Computed values

Formula	Space group	Case	Theory	Remark	Result
diamond (C)	-	O-vacancy complex (O_C–V_C), charge 0, spin 1, about C3v symmetry, nucleus: C with 4 C at 1.50 to 1.56 Å, 1.5 Å from the atom with the most spin, mean of 6 alike	hybrid DFT (HSE06)	-	¹³C Fermi contact term a -6.88 MHz; dipolar ¹³C hyperfine coupling constant T (A∥ = a_iso + 2T) 1.10 MHz; spin density integrated over the atom's Voronoi cell 0.004 electrons; site-projected net spin of s character (PAW sphere) -0.002 electrons; site-projected net spin of p character (PAW sphere) -0.007 electrons
Si0.5Ge0.5(100)(2×1) with two Cl per dimer (one on each atom)	-	etch step (*Ge)SiCl3 + *Ge-Cl → *Ge-*Ge + SiCl4(g), where the two that stay were already bonded before the step (SiCl4 leaving, with a neighbour's Cl; once the site has reacted with 2 HCl), at the Si atom initially coordinated to three Cl at 2.03, 2.03 and 2.04 Å and one Ge at 2.43 Å, breaking the 2.43 Å bond, 1.22 nm² supercell	r²SCAN+rVV10	includes the strain of a crowded layer; its k-points omit Γ, so the gap may be too wide; one random arrangement of the alloy	computed electronic band gap of the thin slab prior to the step, with surface states included 1.60 eV; computed thin-slab energy gap at the reaction saddle point, taking surface states into account 1.22 eV
the gas-phase reaction AuMe3(PMe3) + HF → AuMe2F(PMe3) + CH4	-	-	PBE0-D3(BJ)	not checked against measurements	ΔrH(298 K) -60.2 kJ mol⁻¹; ΔrS(298 K, 1 bar) 1 J/(mol K)
the gas-phase reaction [CuMe]2 → 2 CuMe	-	-	CCSD(T)//PBE0-D3(BJ)	not checked against measurements	enthalpy of dissociation at 298 K 135.0 kJ mol⁻¹
amorphous In-Ga-O with In:Ga = 2:1	-	O atom (bonded to 2 In and 2 Ga at 1.90 to 2.29 Å), non-defective cell, melt-quench realization 2	LAK on r²SCAN geometries	such values missed their lab check; a learned potential made the glass	¹⁷O quadrupolar coupling constant C_Q 3.10 MHz
an antiparallel bilayer of PtS2 sliding from AbC AcB to AbC BaC stacking	-	at +4% biaxial strain, sites lettered from the bottom, anions in capitals	DFT-LDA	not checked against measurements	C11 (2D, monolayer) 80.7 N/m; C12 (2D, monolayer) 12.8 N/m
TiSi2	Fddd	C54 structure, axes b < a < c, in biaxial tension in (001), equal strains in the plane, free along its normal	RPBE	-	mean in-plane Cauchy stress at a biaxial strain of 0.8% 2.42 GPa; mean in-plane Cauchy stress at a biaxial strain of 2% 5.63 GPa; mean in-plane Cauchy stress at a biaxial strain of 4% 9.91 GPa; mean in-plane Cauchy stress at a biaxial strain of 6% 13.0 GPa; mean in-plane Cauchy stress at a biaxial strain of 8% 15.2 GPa; mean in-plane Cauchy stress at a biaxial strain of 10% 16.9 GPa
wurtzite Al0.67Sc0.33N with 8.33% Zn and 8.33% Ti on the cation sublattice	-	zero pressure, one Al24Sc16Ti4Zn4N48 SQS, single-domain state	hybrid DFT (HSE06)	the same calculation in r2SCAN+rVV10 missed its lab check; uncertain, as one strain is very soft	piezo coefficient d31 -13.1 pm/V; piezo coefficient d15 -1.9 pm/V
the gas-phase reaction GeCl3(NEtMe) → GeHCl3 + MeN=CHMe	-	-	ωB97M-V//PBE0-D3(BJ)	not checked against measurements	ΔH^‡(298 K), single step 274.2 kJ mol⁻¹; ΔG‡ (298 K, 1 bar), one step 275 kJ mol⁻¹; ΔG‡ (500 K, 1 bar), one step 276 kJ mol⁻¹; ΔG‡ (700 K, 1 bar), one step 276 kJ mol⁻¹
B–N bond cleavage in B(OH)2-NHSiH3 (a cluster model of SiBN) by HF together with H3O⁺ in aqueous solution	-	3 additional explicit water molecules, 1 M preassociated etchant, associative pathway	ωB97M-V/C-PCM//B3LYP-D4	this method missed its lab check	ΔG‡ at 25 °C (maximum rise in G from the reactants or any prior minimum) 34.7 kJ mol⁻¹; decadic logarithm of the Eyring–Polanyi rate per bond in s⁻¹ at 25 °C with the pre-formed etchant complex at 1 mol dm⁻³ 6.7
amorphous In-Ga-Zn oxide (In:Ga:Zn = 1:3:6)	-	O atom (bonded to 2 Ga and 2 Zn at 1.92 to 2.01 Å), defect-free, quenched sample 4	DFT (r2SCAN)	such values missed their lab check; a learned potential made the glass	¹⁷O quadrupolar coupling constant C_Q 2.92 MHz; quadrupolar asymmetry parameter η_Q 0.34
4H-CSi	-	substitutional Cl on the C site (Cl_C), 4H, hexagonal C site, charge state +3	PBEsol (partly with r²SCAN force constants) + T-matrix	not checked against measurements; the defect's scattering is probably a little low; a weak resonance can come from the cell's size; from a small supercell, whose images affect the defect strongly	phonon frequency at the scattering resonance 6.2 THz
gaseous Ru(Me-amd)(CO)2⁻	-	anion of: dicarbonyl(N,N'-dimethylacetamidinato)ruthenium	ωB97M-V//ωB97X-D3(BJ)	-	lowest-energy spin multiplicity 1
shorted ferroelectric capacitor with P4mm KNbO3(001) meeting the terminal Co plane of CoAl(001) at both interfaces	-	thickness 17 cation planes, terminated by NbO2, CoAl in the CsCl structure strained to match the ferroelectric, abrupt junctions, single-domain state	PBEsol on r²SCAN+rVV10 geometries	the same calculation in r2SCAN+rVV10 missed its lab check; sensitive to the k-mesh; carriers spilled into the film in r2SCAN+rVV10, so barriers and fields reflect a pinned band edge, not the interface; includes any change in the interface's bonding	electron barrier change ΔΦ_n upon polarization switching (away from the electrode minus toward it) 0.71 eV
free-standing (001) slab of monoclinic (P21/c) Hf0.5Zr0.5O2 with 6 cation layers	-	alternating planes of hafnium and zirconium, uptake of 2 H2O per 27 Å² cell on each face	PBEsol on r²SCAN+rVV10 geometries	not checked against measurements; sensitive to the arrangement of H	vacuum-level difference ΔE_vac between the two sides (absolute value) 0.23 eV
the gas-phase reaction MoO2Br2 + cyclo[OSiH2OSiH2OSiH2] → MoO2(OSiH2OSiH2OSiH2Br)Br	-	second reactant: a molecular model of a siloxane ring of three Si; surface modeled: silica	ωB97X-D3(BJ)	-	q(Mo) (Hirshfeld, product) 0.91 e; Hirshfeld atomic charge of the silicon at the reaction centre in the product 0.41 e
an isolated pair of neutral Cu and Rh atoms	-	lowest electronic state found, classical scattering by the repulsive part of the potential, by centre-of-mass energy	scalar-relativistic LDA	not checked against measurements	σ_m at 100 eV 3.91 Å²; σ_m at 300 eV 2.51 Å²; σ_m at 1000 eV 1.40 Å²; σ_m at 3000 eV 0.771 Å²
reaction Ru(C2H5)Cp(CO)2* + O* → Ru(CH3CH)Cp(CO)2* + OH* on Ru(0001) precovered with 5.0 O per nm²	-	surface cell area 1.59 nm²	RPBE//rev-vdW-DF2	-	activation energy relative to the separately adsorbed reactants 1.28 eV
loss of one H atom from adsorbed COH to the surface, forming CO* and H*, on Al-terminated RuAl(100)	-	-	rev-vdW-DF2	this method missed its lab check	transition-state energy relative to the adsorbed reactant 0.86 eV
polar orthorhombic (Pca21) Hf0.5Zr0.5O2 with Al on 3.12% of the cation sites, Ga on 3.12% of the cation sites and compensating vacancies on 1.56% of the O sites	-	stress-free, one quasi-random Hf15Zr15AlGaO63 cell	r²SCAN+rVV10	-	mean atomic charge of Al from Bader analysis 2.59 e; mean atomic charge of Hf from Bader analysis 2.73 e; mean atomic charge of Zr from Bader analysis 2.69 e; mean atomic charge of Ga from Bader analysis 2.02 e; mean atomic charge of O from Bader analysis -1.36 e
non-crystalline Si3N4 with 4.3 surface NH2 and 4.3 surface NH per square nanometer	-	reaction N-H* + HfCp(NMe2)3 → N-Hf(C5H5)(NMe2)2* + HNMe2 (HfCp(NMe2)3 = (cyclopentadienyl)tris(dimethylamido)hafnium) at a full inhibitor layer of 1,2,4-triazole (bound by triazole + NH2* → C2H2N3* + NH3; 3.4 per nm²), 1.16 nm² supercell, gas pressure 10 Pa	transition-state theory on r²SCAN+rVV10	not checked against measurements; an unconfirmed saddle; its edge-sharing tetrahedra may be unusually reactive; one patch of a glass that a learned potential made; the separated products may be too high; the slab has a lower form; with estimated vibrations	log10 of the net rate per site in s⁻¹ at 150 °C, ignoring competing reactions -1.5; log10 of the net rate per site in s⁻¹ at 250 °C, ignoring competing reactions -2.0; log10 of the net rate per site in s⁻¹ at 350 °C, ignoring competing reactions -2.3
unsupported 8-cation-layer ZrO2 (112) slab cleaved from the tetragonal P42/nmc phase	-	indexed using lattice constants 3.6 × 3.6 × 5.2 Å, double-sided O adsorption as peroxo species, +1 O per face per lateral cell of 37 Å²	r²SCAN+rVV10	not checked against measurements	interlayer relaxation between cation layers 1 and 2 relative to the bulk (numbered from the surface, averaged over both faces) -14.6 %; interlayer relaxation between cation layers 2 and 3 relative to the bulk (numbered from the surface, averaged over both faces) 6.3 %; interlayer relaxation between cation layers 3 and 4 relative to the bulk (numbered from the surface, averaged over both faces) 1.2 %; interlayer relaxation between cation layers 4 and 5 relative to the bulk (numbered from the surface, averaged over both faces) -2.6 %
OH* dissociation to H* and O* on the Al-terminated Al3Ti(110) surface	-	-	r²SCAN+rVV10//rev-vdW-DF2	not checked against measurements	reaction energy at infinite separation of the adsorbed species -0.70 eV
reaction Zn(C2H5)(hfac)* → Zn(hfac)* + C2H5* on Cu(111)	-	hfac: hexafluoroacetylacetonate	harmonic transition-state theory on optB88-vdW//rev-vdW-DF2	the same calculation in rev-vdW-DF2 missed its lab check on barriers	200 °C forward rate constant, log10(k/s⁻¹) 8.6; 300 °C forward rate constant, log10(k/s⁻¹) 9.1; 400 °C forward rate constant, log10(k/s⁻¹) 9.5; log10(k_rev/s⁻¹) at 300 °C, per site at unit coverages 11.2; log10 γ at 300 °C, γ = reaction probability per gas-surface collision 0.0
SiH3(NMe2) adsorbed on bare NiSi(010), in the setting Pnma, whose b is the shortest axis	-	non-dissociative adsorption, θ = 0.89 nm⁻²	vdW-DF2	the thin slab distorts; the surface is metastable, as it has a lower form	shortest bond length between an Si atom of the adsorbate and an Ni atom of the surface 2.26 Å
amorphous In-Ga-Zn-O (In:Ga:Zn = 2:1:1)	-	In atom (bonded to 6 O at 2.14 to 2.28 Å), non-defective cell, melt-quench realization 2	DFT (r2SCAN)	such values missed their lab check, which had only other elements; a learned potential made the glass	¹¹⁵In C_Q 125 MHz; quadrupolar asymmetry parameter η_Q 0.88
H/Si(111) surface, H-covered everywhere but the reaction site	-	reaction SiH2Cl2(g) → SiHCl2* + H* (dissociative adsorption) at two neighbouring top atoms (bare Si and bare Si), 1.15 nm² surface cell	transition-state theory on HSE06-D3(BJ)//r²SCAN+rVV10	r2SCAN+rVV10 missed its lab check on barriers	lg(k/s⁻¹), adsorbed state → TS, at 800 °C 11.9; lg(k/s⁻¹), adsorbed state → TS, at 1000 °C 12.0
bare (110) face of tungsten	-	ZrCl4 adsorbed on a full inhibitor layer of butanethiol (bound by BuSH → C4H9* + S* + ½ H2; 2.7 per nm²), 1.48 nm² supercell, gas pressure 10 Pa	transition-state theory on optB88-vdW//r²SCAN+rVV10	not checked against measurements; with estimated vibrations	log10 θ_mol,eq (fractional, non-reactive) at 250 °C -2.8
bilayer of WSSe (S-W-Se from the bottom) on WSe2 sliding from AbA BaB to AbA CbC stacking	-	bottom-up stacking notation, uppercase anions, strained into a commensurate 1×1 cell	DFT-LDA	not checked against measurements; the LDA lacks long-range dispersion	interlayer adhesion energy in AbA BaB stacking 13.21 meV/Å^2
AlN(0001) with every outermost Al atom capped, 75% by NH2 and 25% by NH3	-	bis(acetylacetonato)dicarbonylruthenium adsorbed, 1.00 nm² supercell	transition-state theory on HSE06-D3(BJ)//r²SCAN+rVV10	not checked against measurements; crowded by its periodic images; the polar slab has an unscreened field	E_a(molecular desorption, 250 °C) in the Arrhenius rate law 0.68 eV; 150 °C rate constant for desorption as the intact molecule, as log10(k/s⁻¹) 11.0; 250 °C rate constant for desorption as the intact molecule, as log10(k/s⁻¹) 12.6
C vacancy near the SiO2/4H-SiC interface, with SiO2 on both polar faces	-	SiO2 on silicon-face (0001) 4H-SiC, site in the SiC 1.3 Å away from interface 1, with 4 nearest-neighbour Si	DFT (r2SCAN)	one site in one model; includes a wider rearrangement of the stack; the same calculation in HSE06 missed its lab check	spacing of the (q/q−1) and (q+1/q) charge transition levels, U_eff = ε(q/q−1) − ε(q+1/q), at q = -1 -0.02 eV
low-density a-InGaZnO4 model with ρ = 4.75 g·cm⁻³	-	O atom (bonded to 2 In and 1 Zn; 3.76 Å from the defect) at an O vacancy (charge +2; the missing O was bonded to 1 In, 1 Ga and 1 Zn; nearest metals Zn at 1.7 Å, In at 2.3 Å, Ga at 2.3 Å, Ga at 3.3 Å and Zn at 3.5 Å)	HSE06 on r²SCAN geometries	such values missed their lab check; a learned potential made the glass	¹⁷O quadrupolar coupling constant C_Q 5.91 MHz